Simulation summary

Cs3InAs2 (Pbca), temperature: 300
functional: Boltzmann equation in PET-MAD, on a structure that the potential relaxed and DFT didn't
mean relative phonon linewidth at 300 K (BTE, machine-learning potential): 17.80 %